First-principles data

- ordered Si0.5Ge0.5S2 in #82, (100) in-plane biaxial strain of -2%: GGA-PBEsol calculated band gap 2.14 eV
- Ni2CrS4 in I-42m: HSE06 calculated band gap 0.00 eV
- InSbSnTe4, nanosheet: LDA calculated band gap 0.26 eV
- pyrochlore Ca2O7Ta2, (001) in-plane biaxial strain of -1%: GGA-PBEsol calculated band gap 2.34 eV
- AuBr4Cl2Cs2Cu in #139, -1% [100] uniaxial strain: HSE06 calculated band gap 1.29 eV
- Bi2In4NP in #156: r²SCAN calculated band gap 0.00 eV
- AlB2Ga2N5 in #44: TM calculated band gap 2.89 eV
- Re3S2Se4Te2W in #6: revTPSS calculated band gap 0.00 eV